DFT results

AlH(CH3)I adsorbed on Al-terminated γ-TiAl(110) was studied in rev-vdW-DF2 (remark: some starts fell apart, so it may be short-lived), where its shortest Al_ads–Al_surf distance equals 2.66 Å, its nearest surface Ti distance from adsorbate Al equals 2.79 Å, its nearest surface Al distance from adsorbate H equals 1.74 Å, its nearest surface Al distance from adsorbate I equals 2.77 Å, its r(Al–C) within the adsorbate equals 1.98 Å and its r(C–H) within the adsorbate equals 1.10 Å.
Within rev-vdW-DF2, Al(Me-amd)(C2H5) adsorbed on Al-terminated θ-CuAl2(001) (Me-amd: N,N'-dimethylacetamidinate) is found to have a shortest Al_ads–Al_surf distance of 2.61 Å, a nearest surface Al distance from adsorbate N of 1.97 Å, a nearest surface Al distance from adsorbate C of 2.11 Å, a longest Al–C bond in the adsorbed species of 2.55 Å, a longest intra-adsorbate C-C bond length of 1.54 Å and a longest Al–N bond in the adsorbed species of 1.98 Å.
Within rev-vdW-DF2, Al3Sc(111) slab with Al/Sc termination carrying adsorbed Al(N(CH3)2)2 is found to have a shortest Al_ads–Al_surf distance of 2.72 Å, a nearest surface Sc distance from adsorbate Al of 2.88 Å, a nearest surface Sc distance from adsorbate N of 2.38 Å, a longest Al–N bond in the adsorbed species of 1.90 Å and a longest C–N bond in the adsorbed species of 1.48 Å.
Within rev-vdW-DF2, AlH(CH3)2* on Al-terminated Al3Ta(110) is found to have a shortest Al_ads–Al_surf distance of 2.62 Å, a nearest surface Ta distance from adsorbate Al of 2.82 Å, a nearest surface Al distance from adsorbate C of 2.19 Å, a nearest surface Al distance from adsorbate H of 1.73 Å, a longest Al–C bond in the adsorbed species of 2.21 Å and a r(Al–H) within the adsorbate of 1.80 Å.